DFT results

Fe2GaSi in P4/mmm by r²SCAN => elastic constant (C11) 369 GPa, elastic constant (C12) 179 GPa, elastic constant (C13) 168 GPa, elastic constant (C33) 352 GPa, elastic constant (C44) 149 GPa, elastic constant (C66) 143 GPa
α-terbium metaborate by r²SCAN => elastic constant (C46) 61.4 GPa
tetragonal CeF8Li2Sr in I-4, #82 by r²SCAN => elastic constant (C16) 10.3 GPa
monoclinic K2MgS6Sn2 in C2/m, #12 by r²SCAN+rVV10 => elastic constant (C46) 5.5 GPa
tetragonal CrPt6Sb in P4/mmm, #123 by r²SCAN => elastic constant (C11) 286 GPa, elastic constant (C12) 201 GPa, elastic constant (C13) 186 GPa, elastic constant (C33) 263 GPa, elastic constant (C44) 52.1 GPa, elastic constant (C66) 84.0 GPa
Fe3Ir4 in I4/mmm by r²SCAN => elastic constant (C11) 449 GPa, elastic constant (C12) 133 GPa, elastic constant (C13) 213 GPa, elastic constant (C33) 294 GPa, elastic constant (C44) 149 GPa, elastic constant (C66) 109 GPa
cubic PPtRu in F-43m, #216 by r²SCAN => elastic constant (C11) 528 GPa, elastic constant (C12) 119 GPa, elastic constant (C44) 56.2 GPa
orthorhombic AgCrPd4 in Pmmm, #47 by r²SCAN => elastic constant (C44) 69.9 GPa, elastic constant (C55) 31.0 GPa, elastic constant (C66) 80.3 GPa
monoclinic Cl3FeRb in C2/c, #15 by r²SCAN+U => elastic constant (C11) 29.7 GPa, elastic constant (C12) 15.9 GPa, elastic constant (C13) 9.8 GPa, elastic constant (C22) 29.7 GPa, elastic constant (C23) 6.8 GPa, elastic constant (C33) 45.1 GPa
tetragonal As2BaFeNi in I-4m2, #119 by r²SCAN => elastic constant (C11) 131 GPa, elastic constant (C12) 21.7 GPa, elastic constant (C13) 53.3 GPa, elastic constant (C33) 84.1 GPa, elastic constant (C44) 39.1 GPa, elastic constant (C66) 30.5 GPa
SrCaMgAsP in Cmc21 by r²SCAN+rVV10 => elastic constant (C44) 30.3 GPa, elastic constant (C55) 41.3 GPa, elastic constant (C66) 45.8 GPa
monoclinic Ca2Ir2P in C2/c, #15 by r²SCAN => elastic constant (C46) 5.5 GPa
MgAg2Au8 in C2/m by r²SCAN => elastic constant (C46) 0.8 GPa
triclinic C24H26Br2Si2 in P-1, #2 by r²SCAN+rVV10 => elastic constant (C44) 4.1 GPa, elastic constant (C55) 4.7 GPa, elastic constant (C66) 6.8 GPa, elastic constant (C14) -0.8 GPa, elastic constant (C15) -4.3 GPa, elastic constant (C16) 4.1 GPa
orthorhombic AlRu2Y2 in Immm, #71 by r²SCAN => elastic constant (C44) 20.6 GPa, elastic constant (C55) 51.2 GPa, elastic constant (C66) 38.2 GPa
Ca2YHfSb4 in P2/m by r²SCAN+rVV10 => elastic constant (C46) 19.7 GPa
Ti3Fe8Pt in P3m1 by r²SCAN => elastic constant (C11) 282 GPa, elastic constant (C12) 98.4 GPa, elastic constant (C13) 87.1 GPa, elastic constant (C33) 277 GPa, elastic constant (C44) 60.9 GPa, elastic constant (C14) -3.4 GPa
Ba2GeSe2S2 in P21/m by r²SCAN+rVV10 => elastic constant (C11) 57.0 GPa, elastic constant (C12) 17.9 GPa, elastic constant (C13) 26.4 GPa, elastic constant (C22) 67.7 GPa, elastic constant (C23) 18.8 GPa, elastic constant (C33) 61.6 GPa
rhombohedral P2Se6Si in R3, #146 by r²SCAN+rVV10 => elastic constant (C11) 88.0 GPa, elastic constant (C12) 23.9 GPa, elastic constant (C13) 1.2 GPa, elastic constant (C33) 33.6 GPa, elastic constant (C44) 6.9 GPa, elastic constant (C14) -0.7 GPa
rhombohedral Ba3IrNaO6 in R-3c, #167 by r²SCAN => elastic constant (C11) 160 GPa, elastic constant (C12) 77.7 GPa, elastic constant (C13) 54.4 GPa, elastic constant (C33) 153 GPa, elastic constant (C44) 43.1 GPa, elastic constant (C14) -1.3 GPa
Nb6FeSn in Pm-3 by r²SCAN => elastic constant (C11) 310 GPa, elastic constant (C12) 101 GPa, elastic constant (C44) 61.1 GPa
monoclinic InNi2Sc4Si4 in C2/m, #12 by r²SCAN => elastic constant (C44) 95.1 GPa, elastic constant (C55) 62.1 GPa, elastic constant (C66) 87.1 GPa, elastic constant (C15) -13.4 GPa, elastic constant (C25) 5.3 GPa, elastic constant (C35) 11.3 GPa
SrLaRh5As2 in P4/mmm by r²SCAN => elastic constant (C11) 175 GPa, elastic constant (C12) 46.4 GPa, elastic constant (C13) 71.5 GPa, elastic constant (C33) 135 GPa, elastic constant (C44) 61.3 GPa, elastic constant (C66) 54.2 GPa
triclinic C26H16CuN4O4 in P-1, #2 by r²SCAN+rVV10 => elastic constant (C44) 6.2 GPa, elastic constant (C55) 15.6 GPa, elastic constant (C66) 25.6 GPa, elastic constant (C14) 2.9 GPa, elastic constant (C15) 8.1 GPa, elastic constant (C16) -12.9 GPa